First-principles data

Co2Ge (cobalt germanide) in Pnma, (100)-oriented surface, 7.4 Å thick by r²SCAN -> theoretical electronic band gap 0.00 eV [measured: bulk Co2Ge (hexagonal, P63/mmc): band gap = 0 eV (metallic, no gap)]
SrB2PtO6 in R-3, Ge(B), 7.14% Ge doping by GGA-PBEsol -> total magnetization of the cell 1 Bohr magnetons, maximum spin magnetic moment on a single atom 0.149 Bohr magnetons
Mg-In-Y-Zn compound Mg2InY3Zn3 in Amm2 by GGA-PBEsol -> electronic DOS in a window of about ±0.4 eV centered on the Fermi energy 0.644 states/eV per atom, E_mix (ref. MgYZn and InYZn, both P-62m) -25.59 meV/atom
In3Al3P4As2 in P3m1, neutral In vacancy (site 1 of 3), 36-atom cell by r2SCAN+D3(BJ) (remark: doubtful) -> total magnetization of the cell 0.389 Bohr magnetons, maximum spin magnetic moment on a single atom 0.117 Bohr magnetons
Ba3Ge4 in Immm by r²SCAN -> a 4.292 Å, unit-cell edge length b 5.080 Å, c lattice constant 19.67 Å, volumetric mass density 5.440 g/cm³, average nearest-neighbour interatomic distance 2.956 Å, minimum atomic pair distance r_min 2.575 Å
KInIBr2 in P1 by HSE -> volumetric mass density 3.646 g/cm³, average nearest-neighbour interatomic distance 2.912 Å, a 7.954 Å, unit-cell edge length b 8.263 Å, c lattice constant 8.195 Å, average nearest-neighbor distance around I (CN = 4) 3.374 Å
Ta2Nb4As3P3 in Cm, neutral P(As) (next to 2 Nb and 4 Ta), 36-atom cell, chemical potentials of the pure elements by HSE (remark: doubtful: it includes the strain energy of another functional's geometry) -> formation enthalpy -0.61 eV
Hf4CuSi (hafnium copper silicide) in P4/mcc, neutral O(i), 24-site supercell by optB88-vdW -> electronic DOS in a window of about ±0.4 eV centered on the Fermi energy 0.851 states/eV per atom